[PET-OMat-S (machine-learned potential)] HfZrSnSe₆ [Cm, #8] (remark: doubtful: it includes the strain energy of another functional's geometry): ΔH_f = -0.96 eV/atom
[PET-OMat-S (machine-learned potential)] Bi₃FeNi₂S₈ [R3̄m, #166]: ΔH_f = -0.18 eV/atom